DFT results

According to rev-vdW-DF2, CH3Br adsorbed on an aluminum-terminated γ-TiAl(110) slab has a change in zero-point vibrational energy (ZPVE) upon adsorption of 0.02 eV, a Bader charge on the adsorbate (net) of -0.04 e, a work-function difference between the surface with and without the adsorbate, one adsorbate per 1.37 nm² of -0.39 eV and an upper end of the adsorbate's harmonic vibrational spectrum of 3103 1/cm. At the HSE06 (partly with r2SCAN force constants) + T-matrix and Boltzmann transport level, a fluorine atom occupying a phosphorus lattice site (F_P) in zinc-blende aluminum phosphide (neutral, F relaxed off the site, like an interstitial beside a vacancy, 1e20 defects/cm³) (remark: the same calculation in r2SCAN missed its lab check) shows an average phonon-defect scattering rate at 1 THz due to the mass difference only of 0.0065 ns⁻¹, an average phonon-defect scattering rate at 1.5 THz due to the mass difference only of 0.035 ns⁻¹, an average phonon-defect scattering rate at 2 THz due to the mass difference only of 0.12 ns⁻¹, an average phonon-defect scattering rate at 3 THz due to the mass difference only of 0.84 ns⁻¹, an average phonon-defect scattering rate at 4 THz due to the mass difference only of 4.1 ns⁻¹ and an average phonon-defect scattering rate at 6 THz due to the mass difference only of 9.4 ns⁻¹. According to r2SCAN meta-GGA, a Ga atom (neighbours O at 1.87, 1.87 and 1.87 Å; H at 1.64 Å; nearest metal Ga at 3.09 Å; 1.64 Å from the defect) at an O vacancy holding one H (charge 0; as H on metal; the missing O was bonded to 3 Ga; nearest metals Ga at 1.8 Å, Ga at 2.2 Å, Ga at 2.2 Å, Ga at 3.0 Å and Ga at 3.2 Å) in Ga2O3 in the amorphous state (remark: a learned potential made the glass; this form is never the stable one in HSE06) has a s-projected atomic spin population (PAW sphere) of 0.064 electrons, a p contribution to the atom's net spin in its projector augmented-wave (PAW) sphere of 0.051 electrons and a d-orbital spin population in the atom's PAW sphere of 0.004 electrons. According to DD-RSH-CAM, Sr on Ti's site in rhombohedral BaTiO3 (R3m) (remark: a further charge may be stable) has a highest thermodynamically stable charge state of 0.00 e and a minimum stable charge q_min of -2 e. At the harmonic transition-state theory on optB88-vdW//rev-vdW-DF2 level, the reaction Si2H6* → 2 SiH3* on Si-terminated tetragonal MoSi2(112) precovered with 7.3 O per nm² (1.24 nm² cell) (remark: the same calculation in rev-vdW-DF2 missed its lab check on clean surfaces' barriers; the surface itself rearranges; the layer rearranges into a lower form than its reference; the layer has a lower arrangement that the search missed; counts from the reactant's rearranged layer; may include a further rebuilding of the surface; DFT didn't follow the whole path) shows a log10(k1/s⁻¹), forward step, T = 200 °C of 6.0, a log10(k1/s⁻¹), forward step, T = 300 °C of 7.1, a log10(k1/s⁻¹), forward step, T = 400 °C of 7.8 and a log10 of the site-normalized backward rate constant in s⁻¹ at unit coverages, 300 °C of -7.9. According to r2SCAN+rVV10, the reaction O-H* + HfCl4 → O-HfCl3* + HCl at a full inhibitor layer of 2,2,6,6-tetramethyl-3,5-heptanedione (enol) (bound by Hthd + OH* → C11H19O2* + H2O; 1.4 per nm²) on non-crystalline SiO2 with 4.1 surface OH groups per square nanometer (1.45 nm² cell) (remark: not checked against measurements; a higher saddle may lie on the way; an unconfirmed saddle; one patch of a glass that a learned potential made; the reference layer relaxed to a lower form; the slab has a lower form) has a saddle-point energy relative to the isolated reactants of -0.41 eV, a transition-state energy relative to the adsorbed state of 0.62 eV and a change in transition-state energy on inhibition, inhibited minus uninhibited, most favourable site on each surface of 0.32 eV. According to ωB97M-V/SMD//B3LYP-D4 with no outer waters, [Cu(C4H4NO2)(H2O)4]+ (solvent: water) (square pyramidal, doublet, ligand bound by 1 amide N; ligand, in any protonation state: succinimidate) has a HOMO energy of -10.390 eV, a lowest unoccupied MO energy (orbital may be spatially diffuse) of -0.910 eV, a solvation free energy (continuum model) of -328.8 kJ/mol and an electric dipole moment with respect to the center of mass of 10.69 D. At the transition-state theory on r2SCAN+rVV10 with PBEsol's prefactor level, a single Co adatom on Ru(0001) with Al in a quarter of its top layer (remark: not checked against measurements; the slab's magnetism may be an artefact; the added element's arrangement is assumed) shows a single-path hopping rate in the most favourable direction at 25 °C of 23000 s⁻¹, a single-path hopping rate in the most favourable direction at 100 °C of 1e+06 s⁻¹, a single-path hopping rate in the most favourable direction at 250 °C of 7.5e+07 s⁻¹ and a single-path hopping rate in the most favourable direction at 400 °C of 8.2e+08 s⁻¹. According to r2SCAN+rVV10, the reaction O-H* + Hf(NMe2)4 → O-Hf(NMe2)3* + HNMe2 (Hf(NMe2)4 = tetrakis(dimethylamido)hafnium) at a full inhibitor layer of hexamethyldisilazane (bound by SiMe3(NHSiMe3) + H* → SiC3H9* + SiC3H11N; 2.5 per nm²), less one molecule per cell, on non-crystalline HfO2 with 6.7 surface OH groups per square nanometer (1.19 nm² cell) (remark: not checked against measurements; one patch of a glass that a learned potential made) has an adsorbed-product state energy with respect to the isolated reactants of -1.58 eV. According to PBEsol (partly with r2SCAN force constants) + T-matrix and Boltzmann transport, an aluminum atom occupying an indium lattice site (Al_In) in hexagonal indium nitride (neutral, 1e20 defects/cm³, 300 K, relaxation-time approximation) (remark: the same calculation in r2SCAN missed its lab check; the host's gap nearly or wholly closes in this functional) has a phonon frequency at 50% thermal conductivity accumulation of 1.7 THz and a phonon MFP Λ at κ_cum/κL = 50% of 360 nm. At the LC-ωPBE-D3(BJ)/SMD//B3LYP-D4 level, neutral aqueous hydrolysis of the Si-O bond in the HSQ model cluster SiH2(OH)-OSiH3 (3 further explicit waters, in pure water, associative path) (remark: this method missed its lab check) shows a largest free energy barrier at 25 °C measured from the reactants or any preceding minimum of 84.9 kJ/mol and a log10(k_Eyring/s⁻¹) per bond at 25 °C in pure water of -2.1. At the r2SCAN meta-GGA level, antipolar orthorhombic (Pbca) ZrO2 co-doped with 12.5 cat.% In and 12.5 cat.% Nb (stress-free, one quasi-random Zr24In4Nb4O64 cell) (remark: not checked against measurements) shows a shortest axis of the pseudocubic unit cell of 5.029 Å, an intermediate pseudocubic lattice constant of 5.091 Å and a max(apc, bpc, cpc) of 5.254 Å.